* InGa4As2Sb3 in Cm, phosphorus atom occupying an antimony lattice site (next to 4 Ga), sublattice concentration 1/9: DFT-LDA (remark: doubtful: it includes the strain energy of another functional's geometry) substitution energy -0.3 eV
* Co3Ag2Cu2(11-20) slab in R3m, slab thickness = 5.2 Å: DFT (PBEsol) electronic DOS in a window of about ±0.2 eV centered on the Fermi energy 0.822 states/eV per atom, DOS spin polarization near E_F -53.25 %, max. atomic spin moment m_s 1.853 μ_B
* aluminum in I4/mmm, ruthenium substitutional, doped with 3.12% ruthenium: HISS electronic DOS in a window of about ±0.4 eV centered on the Fermi energy 0.311 states/eV per atom
* L12 TiPd3 in Pm-3m, cobalt atom occupying a palladium lattice site, sublattice concentration 1/24: HSE06 hybrid DFT (remark: doubtful: it includes the strain energy of another functional's geometry) substitution energy 1.4 eV